## alpha-Al2O3 in R-3c, interstitial C, charge +1, spin 1/2, about C1 symmetry, nucleus: Al with 6 O at 1.84 to 2.03 Å, 2.5 Å from the atom with the most spin
DD-PBE0 on HSE06 geometries results
remark: this charge is never the stable one
²⁷Al C<sub>Q</sub>: 3.39 MHz
Voronoi atomic spin population ρ: 0.005 electrons

## w-aluminium nitride, substitutional silicon impurity at the nitrogen site (SiN), charge 0, spin 1/2, about C1 symmetry, nucleus: Al with 3 N at 1.88 to 1.89 Å and 1 Si at 2.25 Å, 2.25 Å from the atom with the most spin
HSE06 results
²⁷Al C<sub>Q</sub>: 2.05 MHz
η<sub>Q</sub>: 0.61
Voronoi atomic spin population ρ: 0.002 electrons
site-projected net spin of s character (PAW sphere): -0.002 electrons
spin-up minus spin-down p occupation in the atom's PAW sphere: -0.003 electrons
atomic d spin population ρ<sub>d</sub> (PAW sphere): 0.001 electrons